{"formula": "TiNbSi2", "sg": "Cmmm, No. 65", "xc": "PBEsol", "density of states within about 0.2 eV of the Fermi level [states/eV per atom]": 0.535}
{"formula": "CrMnO4", "sg": "Cmmm", "xc": "PBE", "net magnetic moment [μB/atom]": 0.16, "lab value": "Mn0.5Cr0.5O2 (alloy, orthorhombically distorted rutile, CaCl2 type, Pnnm): saturation moment per atom = 0.107 μB"}
{"formula": "NaCl-type ZrSe", "xc": "TPSS", "volume [Å³/atom]": 20.5}
{"formula": "AsSbSeTe2", "sg": "Imm2, No. 44", "xc": "PET-OMat-S (machine-learned potential)", "volume [Å³/atom]": 29.0}